formula & symmetry & functional & mean atomic volume [A^3/atom] \\
\hline
orthorhombic AlSi & Pmma & r²SCAN & 18.2 \\
tetragonal Li2Ru2Ge2B & I4mm & r²SCAN & 15.6 \\
triclinic CuGaMoO5 & P-1 & r²SCAN & 11.2 \\
trigonal MgFe2Ni3Sb3 & P3m1 & r²SCAN & 17.1 \\
triclinic Mo4O3(PO4)2 & P-1 & r²SCAN+U & 11.9 \\
TiPt3Sb5 & P21 & r²SCAN+rVV10 & 21.9 \\
monoclinic Sc3Si4Bi3 & P2/m & r²SCAN+rVV10 & 22.9 \\
monoclinic La2Zn3P4 & P21/m & r²SCAN+rVV10 & 21.1 \\
Ru3Au5 & Cmcm & r²SCAN & 16.0 \\
orthorhombic AuV3O6 & Pmn21 & r²SCAN+U & 11.1 \\
tetragonal GeTeS & I-42d & r²SCAN+rVV10 & 30.4 \\
NiFeHfO5 & P-1 & r²SCAN+U & 11.6 \\
Bi2TiO5 & P4mm & optB86b-vdW & 15.7 \\
MoAsO4 & P21/c & r²SCAN+U & 14.1 \\
CuSn2O3 & P21/c & r²SCAN+rVV10 & 13.7 \\
triclinic CuFe(CO3)2 & P-1 & r²SCAN+U+rVV10 & 9.5 \\
monoclinic GeSb2Se5 & P21/m & r²SCAN+rVV10 & 28.3 \\
monoclinic Ba3InN3 & P21/m & r²SCAN & 26.0 \\
ZnGaAlO4 & P4122 & r²SCAN & 9.9 \\
PtSnS2 & P21/c & r²SCAN+rVV10 & 20.7 \\
monoclinic IrPtSnSiSb & P21 & r²SCAN+rVV10 & 19.2 \\
VCr2CoAs3 & C2/m & r²SCAN+rVV10 & 15.2 \\
Ca3RhBi3 & P-6m2 & r²SCAN & 28.6 \\
Cu3SF & P1 & r²SCAN+rVV10 & 13.4 \\